Computed values

formula; system; functional; remark; quadrupole coupling C_Q of ¹⁷O [MHz]
amorphous InGaZnO4; "O atom (bonded to 3 In and 1 Zn; 2.62 Å from the defect) at an O vacancy holding two H (charge 0; as two H on metals; the missing O was bonded to 3 In and 1 Ga; nearest metals Ga at 1.7 Å, In at 2.1 Å, In at 2.3 Å, In at 2.6 Å and Zn at 3.4 Å)"; HSE06 on r²SCAN geometries; "such values missed their lab check; a learned potential made the glass; the sign means little, as η is near 1"; 1.93